Simulation summary

Q: What does PBE+D3(BJ) give for trigonal In2GaS4 (space group P3m1)?
A: The density of states within about 0.2 eV of the Fermi energy is 0.425 states/eV per atom.

Q: What does r²SCAN give for the (0001) facet of hcp iridium (slab thickness = 11.1 Å)?
A: The density of states within about 0.2 eV of the Fermi energy is 1.089 states/eV per atom.

Q: What does revPBE give for a two-dimensional crystal of 1T-tantalum(IV) sulfide (2L)?
A: The density of states within about 0.2 eV of the Fermi energy is 0.487 states/eV per atom.

Q: What does RPBE give for trigonal CSi3 (space group P3m1)?
A: The density of states within about 0.2 eV of the Fermi energy is 0.207 states/eV per atom and the average band velocity magnitude at E_F is 4.784 10⁵ m/s.